DFT results

AMSET without the carriers' screening of phonons (r2SCAN's bands fitted to HSE06's, with spin-orbit coupling) gives ilmenite NaBiO3 (R-3) a ratio of POP to total scattering rate for electrons in the pristine crystal at T = 900 K of 98 %, a ratio of the maximum n-type power factor along the best axis to the worst-axis power factor at the same carrier concentration (AMSET, 900 K) of 1.6, a peak n-type thermoelectric power factor S²σ at 900 K along the most favorable axis, from AMSET of 2.9 μW/(cm K²), an electrical conductivity at an electron concentration of 10¹⁹ cm⁻³ and 900 K (AMSET) of 14 S/cm and an electron mobility at n = 10¹⁹ cm⁻³ and 900 K (AMSET) of 9 cm2/V·s.
AMSET without the carriers' screening of phonons (r2SCAN's bands fitted to HSE06's, with spin-orbit coupling) gives Ba₂WO₅ (Pnma) a ratio of POP to total scattering rate for electrons in the pristine crystal at T = 900 K of 99 %, a ratio of the maximum n-type power factor along the best axis to the worst-axis power factor at the same carrier concentration (AMSET, 900 K) of 147.0, a peak n-type thermoelectric power factor S²σ at 900 K along the most favorable axis, from AMSET of 5.2 μW/(cm K²), an electrical conductivity at an electron concentration of 10¹⁹ cm⁻³ and 900 K (AMSET) of 1 S/cm and an electron mobility at n = 10¹⁹ cm⁻³ and 900 K (AMSET) of 1 cm2/V·s.